Formula & Space group & System & Functional & Result \\
\hline
2H-aluminium nitride & - & Be_Al-V_N pair, charge -1, Cs symmetry, atom: the defect's Be, with 3 N as neighbours & DFT-r2SCAN & Einstein wavenumber ν̃_E in the stiffest direction with the remaining atoms held fixed 655 cm^-1; Einstein wavenumber along the intermediate principal axis (all other atoms fixed) 625 cm^-1; ν̃_E (softest axis, all other atoms fixed) 467 cm^-1 \\
m-zirconium(IV) oxide & - & O_i defect, charge -2, C1 symmetry, atom: the defect's O, with 3 Zr and 4 O as neighbours & RPBE at r2SCAN's lattice & Einstein frequency along the stiffest axis (all other atoms fixed, 72-site supercell, single k-point) 536 cm^-1 \\
wurtzite BeO & P63mc & B on Be's site next to a vacancy of O, charge +1, C3v symmetry, atom: the defect's B, with 3 O as neighbours & DFT-r2SCAN & Einstein wavenumber ν̃_E in the stiffest direction with the remaining atoms held fixed 722 cm^-1; Einstein wavenumber along the intermediate principal axis (all other atoms fixed) 720 cm^-1; ν̃_E (softest axis, all other atoms fixed) 649 cm^-1 \\
alpha-aluminum(III) oxide & - & Ga_Al-Si_Al pair, charge +1, C1 symmetry, atom: the defect's Si, with 6 O as neighbours & HSE06 at r2SCAN's lattice & Einstein wavenumber ν̃_E in the stiffest direction with the remaining atoms held fixed 541 cm^-1 \\
4H-carborundum & - & N_C-O_C pair, 4H polytype, charge -1, C1 symmetry, atom: the defect's O, with 2 Si as neighbours & DFT-r2SCAN & Einstein wavenumber ν̃_E in the stiffest direction with the remaining atoms held fixed 887 cm^-1; Einstein wavenumber along the intermediate principal axis (all other atoms fixed) 465 cm^-1; ν̃_E (softest axis, all other atoms fixed) 298 cm^-1 \\
bixbyite diindium trioxide & - & C_O-F_O pair, charge -1, C1 symmetry, atom: the defect's F, with 4 In and 2 O as neighbours & DFT-r2SCAN & Einstein wavenumber ν̃_E in the stiffest direction with the remaining atoms held fixed 376 cm^-1; Einstein wavenumber along the intermediate principal axis (all other atoms fixed) 289 cm^-1; ν̃_E (softest axis, all other atoms fixed) 211 cm^-1 \\